Calculated properties

Task: estimate the r2SCAN result for Ti2Ni3Sn2 (R3m).
Answer: absorption cross section per unit volume of a small sphere in water from 400 to 700 nm 9.5 μm²/μm³ and absorption cross section per unit volume of a small sphere in water from 700 to 1350 nm 4.4 μm²/μm³

Q: What does r2SCAN give for ScZr3Rh4 (Pmmm)?
A: The CIELAB lightness is 70, the CIELAB red-green coordinate a* is 8, the CIE 1976 b* coordinate is 8 and the C* value in CIELAB color space is 11.